{"formula": "V3Cu2", "sg": "I4/mmm", "case": "at 6 GPa", "xc": "r²SCAN+D3(BJ)", "density of states within about 0.2 eV of the Fermi level [states/eV per atom]": 0.666}
{"formula": "tetragonal indium yttrium silicide In₂YSi₂", "sg": "I4/mmm, no. 139", "xc": "vdW-DF2", "density of states within about 0.2 eV of the Fermi level [states/eV per atom]": 0.555}